First-principles data

Crystal & Case & Theory & Remark & Result \\
\hline
elementary step HCOOH* → COOH* + H* over Mo(321) in the presence of 1.2 adsorbed PhEt molecules per nm² & 1.67 nm² cell, PhEt: ethylbenzene & rev-vdW-DF2 & this method missed its lab check on clean surfaces' barriers; any barrier to entering the layer is left out & apparent activation energy relative to the gas-phase reactant -1.46 eV \\
loss of the acetylacetonate ligand from Rh(acac)(CO)$_{2}$* to give Rh(CO)$_{2}$* + acac* on Rh(211) bearing 5.6 preadsorbed Al per nm² & 1.78 nm² cell, acac: acetylacetonate & r²SCAN+rVV10//rev-vdW-DF2 & the same calculation in rev-vdW-DF2 missed its lab check on clean surfaces' barriers; the barrier may be too high, as the path starts above the reactants' lowest state; the slab's lower magnetic state isn't used; further bonds break past the saddle & apparent activation energy relative to the gas-phase reactant -4.19 eV \\
elementary step Ta(CH$_{3}$)$_{3}$Cl$_{2}$* → Ta(CH$_{2}$)(CH$_{3}$)$_{2}$Cl$_{2}$* + H* on TaSi$_{2}$(10$\bar{1}$2) (Si termination) with CH$_{3}$ pre-adsorbed at 6.5 per nm² & 1.53 nm² surface supercell & RPBE//rev-vdW-DF2 & the surface itself rearranges; the layer rearranges into a higher form than its reference, and a lower one may exist; a lower path, on which other bonds change too, may exist & apparent activation energy relative to the gas-phase reactant 4.30 eV \\
reaction Ru(cod)(CO)3* → Ru(cyclo[CCH2CH2CHCHCH2CH2CH])(CO)3* + H* on Ru(0001) precovered with 7.5 CO per nm² & 1.59 nm² cell, cod: 1,5-cyclooctadiene & optB88-vdW//rev-vdW-DF2 & the same calculation in rev-vdW-DF2 missed its lab check on clean surfaces' barriers & apparent activation energy relative to the gas-phase reactant -2.58 eV; transition-state energy relative to that on the clean surface, both referenced to the gas phase 0.84 eV \\
reaction Ni(CH2CHCH2)(Cp)* → Ni(CH2CHCH2)* + (Cp)* on Ni-terminated δ-Ni2Si(100) (axes b < a < c) precovered with 7.6 H per nm² & 1.05 nm² surface supercell & optB88-vdW//rev-vdW-DF2 & the same calculation in rev-vdW-DF2 missed its lab check on clean surfaces' barriers; the layer rearranges into a higher form than its reference, and a lower one may exist & apparent activation energy relative to the gas-phase reactant -1.75 eV \\
reaction Al(iPr-amd)(C2H5)2* → Al(C2H5)2* + iPr-amd* on Al/Cu-terminated η2-CuAl(001) (axes b < c < a) & iPr-amd: N,N'-diisopropylacetamidinate & RPBE//rev-vdW-DF2 & the top lies below the separated reactants or products & apparent activation energy relative to the gas-phase reactant 1.03 eV \\
the reaction Si3H8* → SiH3SiHSiH3* + H* on Si-terminated HfSi(210) (axes b < c < a) & - & r²SCAN+rVV10//rev-vdW-DF2 & the same calculation in rev-vdW-DF2 missed its lab check; the barrier may be too low, as DFT didn't follow the whole path & apparent activation energy relative to the gas-phase reactant -1.86 eV \\
the reaction IrCl(CO)3* → IrCl(CO)2* + CO* on Ir(111) precovered with 5.8 CH3 per nm² & 1.03 nm² cell & r²SCAN+rVV10//rev-vdW-DF2 & the same calculation in rev-vdW-DF2 missed its lab check on clean surfaces' barriers; the saddle has no imaginary mode on a rigid slab; the layer rearranges into a higher form than its reference, and a lower one may exist & apparent activation energy relative to the gas-phase reactant -2.62 eV; transition-state energy relative to that on the clean surface, both referenced to the gas phase 1.31 eV \\